Computed values

| formula | space group | system | theory | remark | result |
|---|---|---|---|---|---|
| Mg2ZrO4 | C2/m | - | PBEsol | - | lowest Γ-point phonon frequency excluding acoustic modes (imaginary reported as negative) 153.2 1/cm; mean electronic dielectric constant ε∞ 3.514; Tr(κL)/3 at 300 K 12.65 W/(m K); Tr(κL)/3 at 300 K with zero isotopic mass variance 12.80 W/(m K); long-wavelength refractive index n∞ averaged over polarisation directions 1.875 |
| In2Al2AsBi3 | P3m1 | same cell size and shape as In2Al2AsSb3 | PBEsol+SOC | - | lowest Γ-point phonon frequency excluding acoustic modes (imaginary reported as negative) 10.67 1/cm |
| Zr4PdAu | I422 | same cell size and shape as Zr4PdCu | EAM (force field) | - | lowest Γ-point phonon frequency excluding acoustic modes (imaginary reported as negative) 61.49 1/cm |
| NiCu2Sn2 | P-6m2 | +3.6% [1-100]/[0001] shear strain | MACE-MPA-0 (machine-learned potential) | - | lowest Γ-point phonon frequency excluding acoustic modes (imaginary reported as negative) 68.26 1/cm |
| CsKLi4AsP | Pmm2 | on the lattice of CsRbLi4AsP | PET-MAD-S 1.6+D3(BJ) (machine-learned potential) | - | lowest Γ-point phonon frequency excluding acoustic modes (imaginary reported as negative) 57.53 1/cm |
| ZnAl2Se4 | P-42m | under uniaxial strain of +1.5% in the [110] direction, other dimensions fixed | r²SCAN | - | lowest Γ-point phonon frequency excluding acoustic modes (imaginary reported as negative) 87.84 1/cm; mean electronic dielectric constant ε∞ 5.659; long-wavelength refractive index n∞ averaged over polarisation directions 2.379 |
| Zn6S3Se2Te | P-4m2 | - | PBEsol | - | lowest Γ-point phonon frequency excluding acoustic modes (imaginary reported as negative) 43.77 1/cm |
| MgCu2GeSe4 | I-42m | - | r²SCAN | - | lowest Γ-point phonon frequency excluding acoustic modes (imaginary reported as negative) 60.38 1/cm |
| ordered BaS0.5Te0.5 | R-3m | - | PBEsol | - | lowest Γ-point phonon frequency excluding acoustic modes (imaginary reported as negative) 71.71 1/cm; Tr(κL)/3 at 300 K 2.886 W/(m K); 300 K lattice thermal conductivity (LTC) transverse to the c axis 2.660 W/(m K); c-axis κ_lat at 300 K 3.340 W/(m K); Tr(κL)/3 at 300 K with zero isotopic mass variance 2.913 W/(m K) |
| MgZnHgO3 | P2/m | uniaxial strain ε = -1% along [001] | PBEsol | - | lowest Γ-point phonon frequency excluding acoustic modes (imaginary reported as negative) 64.33 1/cm |
| Y3Fe2Hg | P4/mmm | - | r²SCAN | not the ground state; doubtful: it relaxed to a cell whose proportions differ from the given one's by over 8% | lowest Γ-point phonon frequency excluding acoustic modes (imaginary reported as negative) 48.99 1/cm |
| Ba2LaNbO6 | C2/m | uniaxial strain ε = -1% along [100] | LC-ωPBE | - | lowest Γ-point phonon frequency excluding acoustic modes (imaginary reported as negative) 62.22 1/cm |
| NaRhSe2 | P-3m1 | - | PET-OMat-S (machine-learned potential) | - | lowest Γ-point phonon frequency excluding acoustic modes (imaginary reported as negative) 110.6 1/cm; Tr(κL)/3 at 300 K 6.630 W/(m K); 300 K lattice thermal conductivity (LTC) transverse to the c axis 9.114 W/(m K); c-axis κ_lat at 300 K 1.663 W/(m K); Tr(κL)/3 at 300 K with zero isotopic mass variance 6.758 W/(m K) |
| Al2PbBr6 | R3 | - | HSE06+D3 | - | lowest Γ-point phonon frequency excluding acoustic modes (imaginary reported as negative) 24.26 1/cm |
| In3Al2P3Sb2 | R3m | - | SevenNet-0 (machine-learned potential) | - | lowest Γ-point phonon frequency excluding acoustic modes (imaginary reported as negative) 27.24 1/cm |
| ordered Cd0.8Hg0.2O | I4/m | - | LDA | - | lowest Γ-point phonon frequency excluding acoustic modes (imaginary reported as negative) 82.89 1/cm |